Simulation summary

aqueous cleavage of the Si-O bond of Si(OH)3-OAl(OH)3⁻ (a cluster model of a silicate of Al) by HF, 3 additional explicit water molecules, 1 M etchant, associative mechanism
functional: r2SCAN-D4/SMD//B3LYP-D4
remark: this method missed its lab check; the change with temperature is unreliable; the metal has fewer neighbors than in many solids, so may react far more easily than its film; the metal may hold too few waters; forms with a further bridge, which can be much lower, were left out
log10 of the Eyring rate per bond in s⁻¹ (80 °C, 1 mol/L of etchant): 4.5

aqueous oxidation of the Si-H bond of Si(SiH3)3-H (a cluster model of silicon) by H2O2 with NH3, 3 additional explicit water molecules, 1 M preassociated etchant, stepwise oxidation
functional: r2SCAN-D4/SMD//B3LYP-D4
remark: this method missed its lab check; the change with temperature is unreliable
log10 of the Eyring rate per bond in s⁻¹ (80 °C, 1 mol/L of preassociated etchant): 0.0

Si-O bond-breaking step in wet etching of SiO2 (modeled by the Si(OH)2F-OSi(OH)3 cluster) by liquid water, associative route in pure H₂O, 3 explicit waters in addition to the reactants
functional: ωB97M-V/C-PCM//B3LYP-D4
remark: this method missed its lab check; the change with temperature is unreliable
log10 of the Eyring rate per bond in s⁻¹ (80 °C, in pure water): 3.3
log10 of the Eyring rate per bond in s⁻¹ (160 °C, in pure water): 3.0

the aqueous cleavage of the Si-O bond of Si(OH)3-OC2H5 (a cluster model of deposited SiO2) by acid hydrolysis with H3O⁺, 3 further explicit waters, etchant at 1 mol/L, associative path
functional: r2SCAN-D4/SMD//B3LYP-D4
remark: this method missed its lab check; the change with temperature is unreliable; probably too high, as the hydronium must stay beside the bond
log10 of the Eyring rate per bond in s⁻¹ (80 °C, 1 mol/L of etchant): 1.9
log10 of the Eyring rate per bond in s⁻¹ (160 °C, 1 mol/L of etchant): 2.0

aqueous cleavage of the Si-O bond of Si(OH)2F-OSiH3 (a cluster model of SiO2) by water (helped by NH4⁺), 3 additional explicit water molecules, 1 M etchant, associative mechanism
functional: r2SCAN-D4/SMD//B3LYP-D4
remark: this method missed its lab check; the change with temperature is unreliable
log10 of the Eyring rate per bond in s⁻¹ (80 °C, 1 mol/L of etchant): 3.1

Si–N bond cleavage by F⁻ in the silicon nitride cluster model Si(NHSiH3)(NH2)2-NH2 in aqueous solution, 3 additional explicit water molecules, 1 M etchant, associative mechanism
functional: DLPNO-CCSD(T)/CBS//B3LYP-D4 plus ωB97M-V/SMD solvation
remark: this method missed its lab check; the change with temperature is unreliable; ωB97M-V's Si-N barriers are far below those from measured etch rates
log10 of the Eyring rate per bond in s⁻¹ (80 °C, 1 mol/L of etchant): -0.3

Y–O bond cleavage in Y(OH)F(H2O)-OY(OH)2(H2O) (a cluster model of Y2O3) by HCl in aqueous solution, extra explicit H2O: 3, etchant: 1 mol/L, preassociated, pathway: metal binds incoming ligand first
functional: ωB97M-V/C-PCM//B3LYP-D4
remark: this method missed its lab check; the change with temperature is unreliable; the metal has fewer neighbors than in many solids, so may react far more easily than its film; the metal may hold too few waters; ωB97M-V's barriers on metals are below measured ones; forms with a further bridge, which can be much lower, were left out
log10 of the Eyring rate per bond in s⁻¹ (80 °C, 1 mol/L of preassociated etchant): 1.7

aqueous cleavage of the Si-H bond of Si(OSiH3)3-H (a cluster model of silicon's native oxide) by OH⁻ with N(CH3)4⁺, associative route in 1 M pre-associated etchant with 3 extra explicit solvent waters
functional: ωB97M-V/C-PCM//B3LYP-D4
remark: this method missed its lab check; the change with temperature is unreliable
log10 of the Eyring rate per bond in s⁻¹ (80 °C, 1 mol/L of preassociated etchant): 4.3

wet chemical oxidation of the Ge-Si bond in SiGe (cluster model Ge(SiH3)2(OH)-SiH3) by HO2⁻ in water, multistep oxidation in 1 M etchant with 3 extra explicit solvent waters
functional: r2SCAN-D4/SMD//B3LYP-D4
remark: this method missed its lab check; the change with temperature is unreliable; ωB97M-V's barriers for Ge and SiGe are far above those from measured etch rates
log10 of the Eyring rate per bond in s⁻¹ (80 °C, 1 mol/L of etchant): 8.2

reaction in which HF2⁻, accompanied by NH4⁺, splits the Si–N bond of the silicon nitride model fragment Si(OH)3-NH2 in an aqueous medium, associative route in 1 M pre-associated etchant with 3 extra explicit solvent waters
functional: r2SCAN-D4/SMD//B3LYP-D4
remark: this method missed its lab check; the change with temperature is unreliable; ωB97M-V's Si-N barriers are far below those from measured etch rates
log10 of the Eyring rate per bond in s⁻¹ (80 °C, 1 mol/L of preassociated etchant): 9.9

the aqueous cleavage of the Si-Ge bond of SiH(GeH3)(OH)-GeH3 (a cluster model of SiGe) by HF2⁻, 3 further explicit waters, etchant at 1 mol/L, associative path
functional: PBE0-D3(BJ)/SMD//B3LYP-D4
remark: this method missed its lab check; the change with temperature is unreliable; a lower path may exist; ωB97M-V's barriers for Ge and SiGe are far above those from measured etch rates
log10 of the Eyring rate per bond in s⁻¹ (80 °C, 1 mol/L of etchant): 2.5

aqueous cleavage of the Si-C bond of Si(OH)3-CH=CH2 (a cluster model of a low-k film, as made or after a plasma) by HF2⁻, 3 additional explicit water molecules, 1 M etchant, associative mechanism
functional: LC-ωPBE-D3(BJ)/SMD//B3LYP-D4
remark: this method missed its lab check; the change with temperature is unreliable
log10 of the Eyring rate per bond in s⁻¹ (80 °C, 1 mol/L of etchant): -7.9

H3PO4-facilitated rupture of the Si–N linkage Si(OH)2-NH by H2O in a cyclic Si(OH)2NH(SiH2NH)2 cluster model of silicon nitride under aqueous conditions, 3 additional explicit water molecules, 1 M etchant, associative mechanism
functional: PBE0-D3(BJ)/SMD//B3LYP-D4
remark: this method missed its lab check; the change with temperature is unreliable; ωB97M-V's Si-N barriers are far below those from measured etch rates
log10 of the Eyring rate per bond in s⁻¹ (80 °C, 1 mol/L of etchant): 5.1
log10 of the Eyring rate per bond in s⁻¹ (160 °C, 1 mol/L of etchant): 4.7

aqueous cleavage of the Zn-O bond of Zn(OH)(H2O)2-OZn(OH)(H2O)2 (a cluster model of an oxide of In, Ga, Zn or Sn, such as IGZO or ITO) by Cl⁻, 3 extra explicit H2O, [etchant] = 1 M, incoming ligand coordinates to the metal first
functional: PBE0-D3(BJ)/SMD//B3LYP-D4
remark: this method missed its lab check; the change with temperature is unreliable; the metal has fewer neighbors than in many solids, so may react far more easily than its film; the metal may hold too few waters; ωB97M-V's barriers on metals are below measured ones; forms with a further bridge, which can be much lower, were left out
log10 of the Eyring rate per bond in s⁻¹ (80 °C, 1 mol/L of etchant): 6.5

aqueous cleavage of the Ge-F bond of [GeF5-F]²⁻ by OH⁻, dissociative route in 1 M etchant with 3 extra explicit solvent waters
functional: LC-ωPBE-D3(BJ)/SMD//B3LYP-D4
remark: this method missed its lab check; the change with temperature is unreliable; continuum solvation is poor at so high a charge; rough, as its top isn't a saddle
log10 of the Eyring rate per bond in s⁻¹ (80 °C, 1 mol/L of etchant): -10.2

Si–O bond cleavage in Si(OH)3-OSi(OH)F2 (a cluster model of SiO2) by HF together with H3O⁺ in aqueous solution, associative route in 1 M pre-associated etchant with 3 extra explicit solvent waters
functional: LC-ωPBE-D3(BJ)/SMD//B3LYP-D4
remark: this method missed its lab check; the change with temperature is unreliable
log10 of the Eyring rate per bond in s⁻¹ (80 °C, 1 mol/L of preassociated etchant): 1.8

H3PO4-mediated Si–O bond scission in aqueous Si(OH)3-OZr(OH)3 (a molecular model of zirconium silicate), 3 additional explicit water molecules, 1 M etchant, associative mechanism
functional: r2SCAN-D4/SMD//B3LYP-D4
remark: this method missed its lab check; the change with temperature is unreliable; the metal has fewer neighbors than in many solids, so may react far more easily than its film; the metal may hold too few waters; forms with a further bridge, which can be much lower, were left out
log10 of the Eyring rate per bond in s⁻¹ (80 °C, 1 mol/L of etchant): 2.3
log10 of the Eyring rate per bond in s⁻¹ (160 °C, 1 mol/L of etchant): 4.2

HF-assisted hydrolysis of the Si–Ge bond in the SiGe cluster model SiH2(GeH3)-GeH3 in aqueous solution, 3 additional explicit water molecules, 1 M etchant, direct pathway without adduct formation
functional: r2SCAN-D4/SMD//B3LYP-D4
remark: this method missed its lab check; the change with temperature is unreliable; ωB97M-V's barriers for Ge and SiGe are far above those from measured etch rates
log10 of the Eyring rate per bond in s⁻¹ (80 °C, 1 mol/L of etchant): -6.0

the aqueous cleavage of the Si-O bond of Si(CH3)2(OH)-OSiH3 (a cluster model of a low-k organosilicate) by OH⁻, 3 further explicit waters, etchant at 1 mol/L, associative path
functional: DLPNO-CCSD(T)/CBS//B3LYP-D4 plus ωB97M-V/SMD solvation
remark: this method missed its lab check; the change with temperature is unreliable
log10 of the Eyring rate per bond in s⁻¹ (80 °C, 1 mol/L of etchant): 2.0

aqueous oxidation of the Si-B bond of Si(OH)3-BH3⁻ (a cluster model of boron-doped silicon) by H2O2, 3 extra explicit waters, c(etchant) = 1 mol/L, oxidation in one step
functional: DLPNO-CCSD(T)/CBS//B3LYP-D4 plus ωB97M-V/SMD solvation
remark: this method missed its lab check; the change with temperature is unreliable; B3LYP-D4 and ωB97M-V disagree, so the saddle may be misplaced
log10 of the Eyring rate per bond in s⁻¹ (80 °C, 1 mol/L of etchant): -6.6

aqueous hydrolysis of the silicon–nitrogen bond by H2O in silicon nitride modeled as the Si(NH2)2F-NHSiH3 cluster, no further explicit waters, etchant at 1 mol/L, associative path
functional: DLPNO-CCSD(T)/CBS//B3LYP-D4 plus ωB97M-V/SMD solvation
remark: this method missed its lab check; the change with temperature is unreliable; probably overstates the barrier, as another protonated group would leave first; ωB97M-V's Si-N barriers are far below those from measured etch rates
log10 of the Eyring rate per bond in s⁻¹ (80 °C, in pure water): -4.7
log10 of the Eyring rate per bond in s⁻¹ (160 °C, in pure water): -1.5

Si-Si scission by F⁻(aq) (Si model cluster: Si(OH)3-SiH2OH), 3 additional explicit water molecules, 1 M etchant, associative mechanism
functional: LC-ωPBE-D3(BJ)/SMD//B3LYP-D4
remark: this method missed its lab check; the change with temperature is unreliable; a lower path may exist
log10 of the Eyring rate per bond in s⁻¹ (80 °C, 1 mol/L of etchant): -1.0

Ge–Ge scission by HF in aqueous media (germanium modeled as the Ge(GeH3)(OH)2–GeH3 cluster), 3 additional explicit water molecules, 1 M etchant, associative mechanism
functional: ωB97M-V/C-PCM//B3LYP-D4
remark: this method missed its lab check; the change with temperature is unreliable; ωB97M-V's barriers for Ge and SiGe are far above those from measured etch rates
log10 of the Eyring rate per bond in s⁻¹ (80 °C, 1 mol/L of etchant): -8.4

aqueous oxidation of the Si-Si bond of SiH(OH)-SiH2 in the ring SiH(OH)(SiH2)3 (a cluster model of amorphous silicon) by HO2⁻, multistep oxidation in 1 M etchant with 3 extra explicit solvent waters
functional: DLPNO-CCSD(T)/CBS//B3LYP-D4 plus ωB97M-V/SMD solvation
remark: this method missed its lab check; the change with temperature is unreliable
log10 of the Eyring rate per bond in s⁻¹ (80 °C, 1 mol/L of etchant): 8.7